First-principles data

α-SnO [P4/nmm], defect pair of substitutional N on the O site and substitutional F on the O site, charge state 0 / r²SCAN / mean Bader charge per atom for 2 Sn atoms lying 1.9 Å from the defect center 1.25 e / mean Bader charge per atom for 2 O atoms lying 2.9 Å from the defect center -1.31 e / mean Bader charge per atom for 2 O atoms lying 3.1 Å from the defect center -1.32 e / mean Bader charge per atom for 2 Sn atoms lying 3.2 Å from the defect center 1.25 e / mean Bader charge per atom for 2 Sn atoms lying 3.3 Å from the defect center 1.33 e / Bader charge of one O atom 4.0 Å from the defect center -1.31 e